DFT results

| crystal | case | method | lattice constant a [Å] | mean distance from the doped site to its 12 nearest neighbours [Å] | change in volume per atom [%] |
|---|---|---|---|---|---|
| A15 Cr3Rh | Pt at the Rh position (Pt_Rh), 1 of 8 replaced | r²SCAN | 4.600 | 2.602 | 0.420 |